| compound | space group | system | functional | remark | result |
|---|---|---|---|---|---|
| Hf2Zn2Ga | Cmmm | (110) surface, 12.0 Å film | r²SCAN | - | average nearest-neighbor distance 2.650 Å; film thickness (nucleus to nucleus) 10.63 Å; min. internuclear distance 2.428 Å |
| HgZn₃S₂Se₂ | C2 | - | GGA-PBEsol | - | formation energy -0.6 eV/atom |
| SrScSb | P4/nmm | (100) surface, 6.8 Å film | r²SCAN | - | mean density of states in a window of roughly ±0.2 eV centred on EF 0.811 states/eV per atom |
| Sn3PtS4Se4 | Pm | Sb substituting for Sn (next to 3 S and 3 Se), 1 in 6 | r²SCAN | doubtful: it includes the strain energy of another functional's geometry | substitution energy E_sub 1.2 eV |
| AuTi₄AsN₂ | P-6m2 | Sn incorporated on the As sublattice (Sn_As), 1/4 substitution | r²SCAN+SOC | - | substitution energy E_sub 1.9 eV |
| CuRuW₂Nb₄ | R-3m | - | HISS | - | mean density of states in a window of roughly ±0.4 eV centred on EF 0.380 states/eV per atom |
| Cu₈Ni | I4/mmm | - | MEAM (force field) | - | incompressibility 147 GPa |
| Cs₂GeCl₅Br(100) slab | I4mm | film thickness 11.0 Å | GGA-PBEsol | - | VBM depth below vacuum 6.7 eV |
| InGaAl4SbAs5 | Cm | - | PET-OMAD-S (machine-learned potential) | - | aggregate compressional wave velocity VP 4.827 km/s; aggregate shear-wave velocity VS 2.687 km/s; ΘD (elastic) 305.8 K |
| beta-MnNi | - | Bi incorporated on the Ni sublattice (Bi_Ni), Bi doping level: 12.5% | GGA-PBEsol | doubtful | mean density of states in a window of roughly ±0.4 eV centred on EF 0.961 states/eV per atom; spin polarisation near the Fermi level -6.55 %; net spin magnetic moment per cell 23.12 μ_B; maximum local spin moment 3.249 μ_B |
| Rh₄Mo | I4/m | - | HSE12 | - | mean density of states in a window of roughly ±0.2 eV centred on EF 0.746 states/eV per atom |
| Ti₅O₉ | P-1 | - | AM05 | - | mean density of states in a window of roughly ±0.4 eV centred on EF 0.546 states/eV per atom; spin polarisation near the Fermi level 22.18 %; maximum local spin moment 0.465 μ_B |
| VPt14Zn | P4/mmm | - | HISS | - | mean density of states in a window of roughly ±0.4 eV centred on EF 0.686 states/eV per atom |
| AlB2-type MoB₂ | - | Ga incorporated on the Mo sublattice (Ga_Mo), 1/8 substitution | PBEsol+D3(BJ) | - | substitution energy E_sub 2.9 eV |
| AgPtLa₂Mg₄ | Amm2 | - | GGA-PBEsol | - | formation energy -0.4 eV/atom |
| RuAgKCl₆ | P312 | neutral Ag interstitial (Agᵢ), simulation box of 27 atoms | CAM-B3LYP | doubtful: the cells may be in different spin or electronic states, so their differences needn't come from the stated change | calculated maximum gap around the Fermi energy 3.344 eV |
| Ag₂PO₄(001) slab | Fddd | film thickness 11.8 Å | r²SCAN | - | calculated band gap 0.0 eV |
| Rb₃FrTe₂ | P-4m2 | - | DD-PBE0 | - | calculated maximum gap around the Fermi energy 3.327 eV; calculated occupied-unoccupied gap 3.327 eV |
| Fe₃UB₂ | P6/mmm | neutral B vacancy defect (v_B), simulation box of 36 atoms | r²SCAN | - | mean density of states in a window of roughly ±0.4 eV centred on EF 0.829 states/eV per atom |
| Ta4WCr | P4/mmm | (110) surface, 4.5 Å film | SevenNet-l3i5 (machine-learned potential) | - | surface formation energy 2.1 J/m² |
| Ta4Nb3V | P4/mmm | neutral Nb-on-V antisite, 32-atom cell | optB88-vdW | - | mean density of states in a window of roughly ±0.4 eV centred on EF 1.424 states/eV per atom |
| Al₄Ni(110) slab | I4/mmm | film thickness 7.8 Å | HSE | doubtful | mean density of states in a window of roughly ±0.2 eV centred on EF 0.469 states/eV per atom |
| HgYb(110) slab | Pm-3m | film thickness 7.8 Å | r²SCAN | doubtful | mean density of states in a window of roughly ±0.2 eV centred on EF 1.965 states/eV per atom |
| BeO | P42/mnm | Ru substituting for Be, 1 in 16 | MS0 | doubtful: it includes the strain energy of another functional's geometry | substitution energy E_sub 9.6 eV |
| Ca2CdAsBi | Cmc21 | - | GGA-PBEsol | - | V/N 28 Å^3/atom |
| Sn₂GeSi(001) slab | P2₁/m | H-capped slab of thickness 14.0 Å | HSE | - | calculated band gap 1.0 eV |
| CdK₂SbH | P2₁/m | - | AM05 | - | me* 0.27 m_0 |
| BiZn₂Sr₂AsF₂ | Imma | - | r²SCAN+D3(BJ) | - | calculated band gap 0.6 eV |
| ZnRh₅Fe₄(110) slab | P4/mmm | film thickness 8.4 Å | r²SCAN+rVV10 | - | surface formation energy 2.5 J/m² |
| HfNbVMoO6 | R3 | - | GGA-PBEsol | doubtful: the cell and its end members may not have kept one structure | ΔE_mix vs. R3 HfV₂MoO₆ and R3 HfNb₂MoO₆ 23.67 meV atom⁻¹ |
| CsH2AsO4 | Fdd2 | Cl substituting for O (site 1 of 2), 1 in 16 | MN15-L | - | net spin magnetic moment per cell 1 μ_B; maximum local spin moment 0.319 μ_B |
| Au₄Sr₂Ge₃As | P-4m2 | neutral Ge vacancy defect (v_Ge) (4-fold site), supercell size: 30 atoms, reference: pure elements | r²SCAN | - | formation enthalpy -0.1 eV |